Computed values

[PBEsol+DMFT at 600 K, paramagnetic] tetragonal CuBeO2 in P4_2/mmc, No. 131, double counting: following, bands: pbesol, kelvin: 600: maximum single-axis long-lived local moment of the paramagnetic phase from DMFT = 0.80 μ_B, maximum DMFT instantaneous local moment √⟨m_z²⟩ = 0.94 μ_B
[r2SCAN] monoclinic Co3Ni3Cu in P2/m, No. 10: V/N = 11 A^3/atom
[optB86b-vdW] monoclinic SbTe5 in P2/m, No. 10: density = 6.60 g/cm³, energy relative to competing phases = 42 meV atom⁻¹, density of states at the Fermi level = 0.50 per eV per atom
[r2SCAN] Mn2CN in P-6m2: formation energy per atom = 0.0 eV atom⁻¹
[r2SCAN] tetragonal TaNb4Fe4P4(310) in I4/m, No. 87: surface formation energy = 2.3 J m-2
[PBEsol] tetragonal ZrNb3Fe8 in P-4m2, No. 115: formation energy per atom = -0.2 eV atom⁻¹
[r2SCAN] orthorhombic ScMnB3C in Pbam, No. 55: V/N = 8 A^3/atom
[r2SCAN] cubic Sr3Nb4O12 in Im-3, No. 204: magnetic moment per atom = 0.0 μB per atom